a-Si:H with 10 at.% H (H12Si108 model), reaction Si-H + H2O → Si-OH + H2 of one molecule with one Si-H bond, at one 1.49 Å bond picked as typical, with the attacked Si bonded to H at 1.49, H at 1.49, Si at 2.34 and Si at 2.36 Å, and the leaving H to 1 Si, in the product
functional: r2SCAN+rVV10
remark: a learned potential made the glass
d(Si–O) between the attacked atom and the O from the molecule: 1.66 Å

silicon-rich hydrogenated amorphous silicon nitride (SiN:H) with 13% H (modelled as Si52N56H16), reaction Si-H + H2O → Si-OH + H2 of one molecule with one Si-H bond, at one 1.49 Å bond picked as typical, with the attacked Si bonded to 1 H, 1 N and 2 Si, and the leaving H to 1 Si, in the product
functional: r2SCAN+rVV10
remark: the glass is a bond-switching model
d(Si–O) between the attacked atom and the O from the molecule: 1.66 Å

hydrogenated amorphous SiCN with 39 atomic percent hydrogen (simulated as Si36N22C28H54), reaction Si-CH3 + H2O → Si-OH + CH4 of one molecule with one Si-CH3 bond, at one 1.87 Å bond picked as typical, with the attacked Si bonded to 1 H and 3 C, and the leaving C to 3 H and 1 Si at angles of 105°, 113° and 114° to the bond, in the product
functional: r2SCAN+rVV10
remark: the glass is a bond-switching model
d(Si–O) between the attacked atom and the O from the molecule: 1.64 Å

porous OSG (SiCOH) network of composition Si27C18O45H54 with three Si atoms for every two methyl groups, reaction Si-CH3 + H2O → Si-OH + CH4 of one molecule with one Si-CH3 bond, at one 1.84 Å bond picked for a low product, with the attacked Si bonded to 3 O and 1 C, and the leaving C to 3 H and 1 Si at angles of 110°, 111° and 111° to the bond, in the product
functional: r2SCAN+rVV10
remark: the glass is a bond-switching model
d(Si–O) between the attacked atom and the O from the molecule: 1.62 Å